We ran DFT (PBEsol) on a neutral Co$_{\mathrm{Mn}}$ center in CaMnCoP$_{2}$ in #119 (25 atoms per supercell) and found that its average displacement of first-nearest-neighbor atoms away from the defect site is 0.034 Å and its maximum host-atom displacement is 0.035 Å.
We ran DFT-LDA on the (100) surface of VNbSe4 in Cmmm (13.0 Å film) (remark: doubtful: it includes the strain energy of another functional's geometry) and found that its E$_{surf}$ is 0.60 J/m^2.